Calculated properties

zinc-blende InP (F-43m), Be on In's site next to P on In's site, charge -1, Cs symmetry; DFT (r2SCAN) (remark: further local modes may be missing; the cell may be too small); mean distance from Be to 4 P neighbours (for the defect's Be, 64-site cell, one k-point): 2.244 Å; mean distance from P to 3 P neighbours (for the defect's P, 64-site cell, one k-point): 2.332 Å; net spin moment: 0 μB